Stillinger-Weber (force field) predicts that Zn5Se2Te3 (R3m) has an elastic stiffness constant C$_{44}$ of 22.98 GPa, a Poisson's ratio ν$_H$ in the Hill approximation of 0.323, an aggregate compressional wave velocity V$_P$ of 4.403 km/s, an isotropic aggregate V$_S$ of 2.253 km/s and a Debye characteristic temperature from elastic data of 253.4 K.

LDA+U gives ordered Ba$_{0.5}$Sr$_{0.5}$WO$_4$ (I$\bar{4}$m2) an elastic stiffness constant C$_{44}$ of 16.24 GPa, a highest Γ-point phonon frequency of the simulation cell of 973.1 cm⁻¹, a Poisson's ratio ν$_H$ in the Hill approximation of 0.380, an aggregate compressional wave velocity V$_P$ of 4.042 km/s, an isotropic aggregate V$_S$ of 1.776 km/s and a Debye characteristic temperature from elastic data of 231.4 K.

PET-OMAD-S (machine-learned potential) predicts that BaGa$_3$Mg (I4mm) has an elastic stiffness constant C$_{44}$ of 3.45 GPa and a Poisson's ratio ν$_H$ in the Hill approximation of 0.390.

MACE-MPA-0 (machine-learned potential) gives VTi$_2$SiC$_4$ (P3m1) an elastic stiffness constant C$_{44}$ of 42.59 GPa, a Poisson's ratio ν$_H$ in the Hill approximation of 0.331, an aggregate compressional wave velocity V$_P$ of 7.766 km/s, an isotropic aggregate V$_S$ of 3.903 km/s and a Debye characteristic temperature from elastic data of 567.7 K.